DFT results

Within DFT-PBEsol, Ca4Co3Ir3Pb2 (#166) (2:2 superlattice) is found to have a magnetic moment of 0.27 μB per atom.
VPt2Ga (#194) was studied in WC, where its density of states within about 0.4 eV of the Fermi level equals 1.019 states/eV per atom, its spin polarisation near the Fermi level equals 37.45 % and its largest spin moment on one atom equals 0.444 μB.